| Crystal | Symmetry | Functional | Calculated E_g [eV] |
|---|---|---|---|
| rhombohedral STeW | R3m, rhombohedral | HSE06@PBE | 0.90 |